DFT results

Compound  System  Functional  Remark  Result
NH2- and NH-covered beta-phase Si3N4(0001) (6.0 and 6.0 per nm², respectively)  C atom (in C4H8O; bonded to 2 H and 2 C; one of 2 alike) of reacted butanal (turned into C4H10NO (with NH2 from the slab, on Si)), coverage 0.67 per nm²  r²SCAN ΔSCF on r²SCAN+rVV10 geometries  not checked against measurements; other products may be lower  core-level C 1s binding-energy shift (relative to C bonded to 2 H and 2 C in gaseous butanal, 1.52 and 1.52 Å from its heavy neighbours) -1.58 eV; initial-state part of the C 1s shift (relative to C bonded to 2 H and 2 C in gaseous butanal, 1.52 and 1.52 Å from its heavy neighbours) -0.47 eV; final-state (screening) part of the C 1s shift (relative to C bonded to 2 H and 2 C in gaseous butanal, 1.52 and 1.52 Å from its heavy neighbours) -1.11 eV
bare NiAl(110)  C atom (bonded to 3 H and C; one of 4 alike) of intact adsorbed SiH3(NiPr2), coverage 1.08 per nm²  RPBE ΔSCF on r²SCAN+rVV10 geometries  not checked against measurements; partly dissociated, with a bond stretched by over 18%; the hole is probably overscreened in this small cell  C 1s core-level shift (CLS) referenced to C with 3 H and one C as neighbors in the free SiH3(NiPr2) molecule, with the surface's pre-adsorption work function added -1.05 eV
bare MgO (100) substrate  C atom (bonded to 3 H and C; one of 2 alike) of intact adsorbed acetylacetone (enol), coverage 0.71 per nm²  HSE06 ΔSCF on r²SCAN+rVV10 geometries  not checked against measurements; at best metastable, as a reacted form is lower  C 1s XPS chemical shift vs. C bonded to 3 H and one C (1.50 Å bond to its heavy neighbor) in gaseous acetylacetone -0.40 eV
Si(100)-(2×1) with the dangling bond of every dimer atom saturated by one H  C atom (in C3H7Cl2Si; bonded to 3 H and C) of the adsorbed product of the step Si-H* + Si(nPr)Cl3 → Si-Si(nPr)Cl2* + HCl, coverage 0.85 per nm²  PBEsol ΔSCF on r²SCAN+rVV10 geometries  not checked against measurements; the product may have lower forms  core-level C 1s binding-energy shift (relative to C bonded to 3 H and C in gaseous Si(nPr)Cl3) -1.48 eV
dried amorphous SiO2 surface with strained, exposed Si and a free OH density of 1.4 nm⁻²  C atom (bonded to 3 H and Si; C-Si 1.85 Å) of intact adsorbed SiMe3(NMe2), coverage 0.69 per nm²  HSE06 ΔSCF on r²SCAN+rVV10 geometries  not checked against measurements; one small patch, and a learned potential made the glass; the surface is metastable, as it has a lower form  C 1s core-level shift relative to C bonded to 3 H and one Si in gas-phase SiMe3(NMe2) 0.15 eV
bare α-Al2O3(0001)  C atom (bonded to 3 F and C) of intact adsorbed CF3COOH, coverage 0.73 per nm²  HSE06 ΔSCF on r²SCAN+rVV10 geometries  not checked against measurements; at best metastable, as a reacted form is lower; a bond of the surface opens; less sure, as electrons probably drifted into a level that the hole pulls down  C 1s CLS vs. the C site with 3 F and one C as bonded neighbors in gas-phase CF3COOH -1.47 eV
bare Mo(110)  C atom (bonded to H and 2 C, and to 2 Mo of the surface) of intact adsorbed CoCp2, coverage 0.89 per nm²  PBEsol ΔSCF on r²SCAN+rVV10 geometries  not checked against measurements; partly dissociated, with a bond stretched by over 18%  XPS chemical shift of C 1s vs. C bonded to 4 H in CH4(g) (adsorbate-free surface work function added) -1.83 eV
4H-SiC  F_{C}-F_{i} pair, 4H polytype, charge 0, on the C site with 4 Si at 1.89 Å, atom: C with 4 Si at 1.86 to 1.90 Å, 3.3 Å from the defect  PBEsol ΔSCF on r²SCAN geometries  such values missed their lab check  ΔEB(C 1s) relative to the same site in the perfect lattice 0.33 eV; C 1s core-level binding energy shift relative to the average over C sites in the perfect crystal 0.31 eV
bare Ir(111) slab  C atom (in C14H17Ru; bonded to 2 H and 2 C; one of 2 alike) of the adsorbed product of the step Ru(EtCp)2 → C14H17Ru* + H* (Ru(EtCp)2 dissociates at a C-H bond of an ethyl's CH3), coverage 0.98 per nm²  RPBE ΔSCF on r²SCAN+rVV10 geometries  not checked against measurements; the product may have lower forms  core-level C 1s binding-energy shift (relative to C bonded to 2 H and 2 C in gaseous Ru(EtCp)2, after adding the adsorbate-free surface's work function) -0.54 eV
bare Co(0001) slab  C atom (bonded to H and 2 C, and to Co of the surface; one of 2 alike) of intact adsorbed pyrrole, coverage 1.19 per nm²  PBEsol ΔSCF on r²SCAN+rVV10 geometries  not checked against measurements  core-level C 1s binding-energy shift (relative to C bonded to H and 2 C in gaseous pyrrole, after adding the adsorbate-free surface's work function) -0.35 eV
bare Pnma-NiSi(010) (shortest cell edge along b)  C atom (in C2H3O; bonded to 3 H and C) of reacted acetic acid (split into C2H3O (on Ni and Si) and OH (on Si)), coverage 0.89 per nm²  PBEsol ΔSCF on r²SCAN+rVV10 geometries  not checked against measurements; the thin slab distorts; the surface is metastable, as it has a lower form; other products may be lower  C 1s core-level shift (CLS) referenced to C with 3 H and one C as neighbors in the free AcOH molecule, with the surface's pre-adsorption work function added -2.55 eV
surface-hydroxylated m-HfO2(-111) (2.3 OH_t and 2.3 OH_br per nm²)  C atom (bonded to 2 H and 2 C) of intact adsorbed (3-aminopropyl)triethoxysilane, coverage 0.76 per nm²  HSE06 ΔSCF on r²SCAN+rVV10 geometries  not checked against measurements; partly dissociated, with a bond stretched by over 18%; a bond of the surface opens  core-level C 1s binding-energy shift (relative to C bonded to 2 H and 2 C in gaseous APTES) -0.38 eV
Ru(0001)-p(2×2)-O (θ = 1/4, hcp sites)  C atom (bonded to 2 C and N) of intact adsorbed aniline, coverage 0.99 per nm²  PBEsol ΔSCF on r²SCAN+rVV10 geometries  not checked against measurements  core-level C 1s binding-energy shift (relative to C bonded to N and 2 C in gaseous aniline, after adding the adsorbate-free surface's work function) -0.68 eV
bare RuAl (110) substrate  C atom (bonded to H and 2 C; one of 2 alike) of intact adsorbed NiCp2, coverage 1.00 per nm²  RPBE ΔSCF on r²SCAN+rVV10 geometries  not checked against measurements; partly dissociated, with a bond stretched by over 18%  XPS chemical shift of C 1s vs. C bonded to 4 H in CH4(g) (adsorbate-free surface work function added) -2.51 eV
CoSi2(111) without adsorbates, its outer trilayer consisting of one Co plane between two Si planes  C atom (bonded to 3 C and N) of intact adsorbed tBuNH2, coverage 0.91 per nm²  r²SCAN ΔSCF on r²SCAN+rVV10 geometries  not checked against measurements  core-level C 1s binding-energy shift (relative to C bonded to N and 3 C in gaseous tBuNH2, after adding the adsorbate-free surface's work function) 0.40 eV; initial-state part of the C 1s shift (relative to C bonded to N and 3 C in gaseous tBuNH2, after adding the adsorbate-free surface's work function) 2.32 eV; final-state (screening) part of the C 1s shift (relative to C bonded to N and 3 C in gaseous tBuNH2, after adding the adsorbate-free surface's work function) -1.92 eV
hydroxyl-covered monoclinic ZrO2(-111) with a bridging OH density of 4.5 × 10¹⁴ cm⁻²  C atom (in C4H9S; bonded to 3 H and C) of reacted BuSH (split into C4H9S (on Zr) and H (on O)), coverage 0.75 per nm²  r²SCAN ΔSCF on r²SCAN+rVV10 geometries  not checked against measurements; other products may be lower  core-level C 1s binding-energy shift (relative to C bonded to 3 H and C in gaseous BuSH) -1.49 eV; initial-state part of the C 1s shift (relative to C bonded to 3 H and C in gaseous BuSH) -0.39 eV; final-state (screening) part of the C 1s shift (relative to C bonded to 3 H and C in gaseous BuSH) -1.10 eV